According to DFT (r2SCAN), the W(Nb) defect in NbGe2 (P3212) (1 in 9) has a density of states within about 0.4 eV of the Fermi level of 0.330 states/eV per atom. According to optB88-vdW, the Al(i)[0] defect in SrMgAl3 (I-4m2) (45-atom cell) has a density of states within about 0.4 eV of the Fermi level of 0.302 states/eV per atom. According to DFT-PBEsol, ZrAuCu4 (F-43m) (remark: doubtful: the average over energy may be far from the value at the Fermi level itself, and can even change the other way) has a density of states within about 0.4 eV of the Fermi level of 0.447 states/eV per atom. According to hybrid DFT (HSE06), Nb substituting for Co in C15 TiCo2 (Fd-3m) (1 in 16) has a density of states within about 0.4 eV of the Fermi level of 0.834 states/eV per atom. At the hybrid DFT (HSE06) level, LuCo3B2 (P6/mmm) shows a density of states within about 0.4 eV of the Fermi level of 0.312 states/eV per atom. At the hybrid DFT (HSE06) level, YRh2Pt (C2/m) shows a density of states within about 0.4 eV of the Fermi level of 0.452 states/eV per atom. At the DFT (r2SCAN) level, TaFeGa5 (P4/mmm) shows a density of states within about 0.4 eV of the Fermi level of 0.468 states/eV per atom. According to DFT (r2SCAN), Ni2CuAl (I4/mmm) has a density of states within about 0.4 eV of the Fermi level of 0.373 states/eV per atom. According to r2SCAN+SOC, a neutral Mg-on-Zn antisite in MgRh2Zn (P4/mmm) (32-atom cell) has a density of states within about 0.4 eV of the Fermi level of 0.724 states/eV per atom. At the DFT (r2SCAN) level, the Li(Ag) defect in B2 AgCd (25% Li) shows a density of states within about 0.4 eV of the Fermi level of 0.249 states/eV per atom. According to MS1, Sr2Zn3Al5 (P-4m2) (remark: doubtful) has a density of states within about 0.4 eV of the Fermi level of 0.335 states/eV per atom. At the hybrid DFT (HSE06) level, the Ta(Y) defect in YScPt2 (P21/m) (1 in 8) shows a density of states within about 0.4 eV of the Fermi level of 0.391 states/eV per atom.